Calculated properties

amorphous InGaZnO4 with a surface OH density of 6.9 nm⁻², band of the rock of CH2 bonded to C and N (mixed with the rock of CH3 bonded to C; the higher in wavenumber of 2 such; one mode per cell) at the reacting site before the step O-H* + O-SiH2(NEt2)* → (O)2SiH2* + HNEt2 (earlier: SiH2(NEt2)2 binds at O-H and loses NEt2 as HNEt2), cell covering 1.2 square nanometres / r2SCAN+rVV10 (remark: not checked against measurements; one small patch, and a learned potential made the glass) / surface-normal component of the infrared intensity per cell: 2.7 km/mol
aluminium arsenide [F-43m], PKA on the Al sublattice, 4-fold coordinated by As, 144 atoms in the cell, 0 K, knock-on direction ≈3° from [100] and 53° from an outward bond vector, As atom 4.3 Å ahead and 1.8 Å off that line, one run with recoil energy 24.8 eV / r2SCAN molecular dynamics / distance of the primary knock-on atom (PKA) from its initial position at 405.93 fs: 4.48 angstrom / distance of the primary knock-on atom (PKA) from its initial position at 610.46 fs: 5.68 angstrom / distance of the primary knock-on atom (PKA) from its initial position at 912.38 fs: 5.44 angstrom
LiF(100) facet, ligand transfer F* + SiHCl3 → Cl* + SiHFCl2, which hands Cl to a top Li atom (originally bonded to 5 F), simulation cell with a 1.18 nm² cross-section parallel to the surface / r2SCAN+rVV10 / zero-point energy change upon adsorption prior to reaction: 0.01 eV / ZPVE correction to ΔE_rxn (separated products relative to separated reactants): 0.01 eV
scission of Si3H8* into SiH3SiH2* and SiH3* on Si-terminated MoSi2 (112) in its tetragonal form, precovered with 8.1 Cl atoms per nm², 1.24 nm² of surface per periodic cell / harmonic transition-state theory on rev-vdW-DF2 (remark: this method missed its lab check on clean surfaces' barriers; the surface itself rearranges; the layer rearranges into a higher form than its reference, and a lower one may exist; the layer has a lower arrangement that the search missed; may include a further rebuilding of the surface; DFT didn't follow the whole path) / log10 of the backward rate constant in site⁻¹ s⁻¹ at 300 °C and unit coverages: -3.5
unpassivated GaSb(110) surface, etch step CH3F(g) → CH3 (on 1 Sb) + F (on 1 Ga) (CH3F breaking its C-F bond), computational cell spanning 1.58 nm² in the surface plane / r2SCAN+rVV10 / difference in outward supercell dipole between the transition state and the starting surface (TS minus surface): 0.07 e Å / change in outward dipole moment per cell from the initial surface to the adsorbed products: -0.07 e Å
step Mo((CH3)3CN)2(N(CH3)2)2* ⟶ Mo((CH3)3CN)2(N(CH3)2)* + N(CH3)2* over Mo(110) bearing 5.7 × 10¹⁴ CH3 cm⁻², 1.75 nm² of surface per periodic cell / optB88-vdW//rev-vdW-DF2 (remark: the same calculation in rev-vdW-DF2 missed its lab check on clean surfaces' barriers; the saddle has no imaginary mode on a rigid slab; getting through the layer probably has a higher barrier; it binds differently on the clean surface) / change in apparent activation energy relative to the clean surface, both measured from the gas phase: 3.46 eV
4H-SiC(0001) surface with 1 ML OH (one per outermost Si atom), ordered monolayer of the aminosilane C15H35NOSi (O-H* + R-SiMe2(NMe2) → O-SiMe2R* + HNMe2, R = 11-hydroxyundecyl), molecular coverage 2.04 nm⁻², 1 per periodic cell / optB88-vdW on rev-vdW-DF2 geometries (remark: not checked against measurements; on the hexagonally stacked one of this polytype's two terraces; the reference surface relaxed to a lower form) / monolayer formation energy per molecule from the uncoated substrate and the vapor (negative values favorable): -1.46 eV
amorphous In-Ga-Zn oxide (In:Ga:Zn = 3:1:2), O atom (neighbours Zn at 2.02 Å (which has 4 O), Zn at 2.02 Å (4 O), In at 2.08 Å (5 O), In at 2.10 Å (5 O); 2.67 Å from the defect) at an O vacancy (charge +2; the missing O was bonded to 4 In; nearest metals In at 2.0 Å, In at 2.3 Å, In at 2.4 Å, In at 2.4 Å and Ga at 3.3 Å), 1 eV broadening, energy scale calibrated to ZnO's measured peak / LAK with a full core hole on r2SCAN geometries (remark: not checked against measurements; a learned potential made the glass; includes a lasting rearrangement of the glass) / O K-edge XAS peak cross-section (1st of 5 peaks): 0.31 Mb / O K-edge absorption cross section at the 2nd of 5 peaks: 0.81 Mb / O K-edge XANES peak cross-section (peak 3 of 5): 0.83 Mb / σ_peak (O K-edge, peak 4 of 5): 0.83 Mb / σ_peak (O K-edge, peak 5 of 5): 0.51 Mb
hydroxylated monoclinic ZrO2(-111), with 4.5 bridging OH per nm², intact adsorbed SF6, coverage 0.75 per nm² / r2SCAN on r2SCAN+rVV10 geometries / adsorption-induced vacuum level shift ΔE_vac (relative to the surface without adsorbate): -0.16 eV
interstitial H in amorphous In-Ga-Zn oxide (In:Ga:Zn = 2:1:2), 161-atom sample no. 2, Fermi level at the conduction band minimum, against ½H2 / HSE (remark: a learned potential made the glass; the activation energy is too high, to judge by measurements) / formation plus migration energy for long-range diffusion, from the lowest-energy site, charge state +1: 0.17 eV
a-SiO2 (4.1 Si-CH3/nm²), Hf atom (bonded to 4 O, and to O of the surface) of intact adsorbed Hf(OEt)4, at a coverage of 0.34/nm² / HSE06 ΔSCF on r2SCAN+rVV10 geometries (remark: its lab check passed, but had no case like this; one small patch, and a learned potential made the glass; its calibration, in a metal, may not carry over; less sure for a transition metal in a compound) / Hf 4f7/2 core ionization energy (relative to the vacuum level of the surface with no adsorbate, calibrated using one experimental peak): 20.64 eV
zinc-blende GaP [F-43m], N on P's site next to O on P's site, charge 0, spin 1/2, about Cs symmetry, nucleus: Ga with 4 P at 2.36 Å, 3.89 Å from the atom with the most spin, mean of 2 alike / DD-PBE0 on HSE06 geometries (remark: the isotropic part lacks core polarization) / ⁶⁹Ga isotropic hyperfine coupling: 77.6 MHz / Ga-69 dipolar hyperfine constant A_dip (A∥ = A_iso + 2A_dip): 4.42 MHz
w-aluminium nitride, substitutional Hf impurity at the Al site paired with an Al vacancy defect, charge +1, spin 3/2, about Cs symmetry, nucleus: Al with 4 N at 1.85 to 1.89 Å, 3.82 Å from the atom with the most spin, mean of 2 alike / HSE (remark: the ground state is unsure; the isotropic part lacks core polarization) / aluminum-27 A-tensor principal value closest to zero: -7.70 MHz / intermediate-magnitude principal value of the ²⁷Al hyperfine tensor: -9.05 MHz / largest-magnitude principal component of A(²⁷Al): -9.26 MHz
CH3C(CH)N adsorbed on Ni/Si-terminated NiSi(010) (axes b < a < c) / rev-vdW-DF2 (remark: this method missed its lab check) / E_f [CH4(g)/NH3(g)/H2(g) reference]: 2.46 eV
interstitial oxygen just below the Co/Si-terminated (110) surface of CoSi2, O: 1.2 at./nm², strongest-binding site ≤ 2.15 Å deep / rev-vdW-DF2 (remark: this method missed its lab check on pure metals) / oxygen absorption energy from H2O gas with release of H2 gas (positive = endothermic): 1.30 eV / energy relative to adsorbed O: 2.54 eV
fluorinated β-Ga2O3(010), with 11.6 F per nm², reaction Ga* + 3 F* + en(g) → Ga vacancy + GaF3(en)(g) (en = ethylenediamine) at a top Ga atom (originally bonded to 3 F and 2 O), 1.37 nm² cell / rev-vdW-DF2//r2SCAN+rVV10 (remark: not checked against measurements; the surface is metastable, as it has a lower form) / net reaction energy per atom removed: 2.08 eV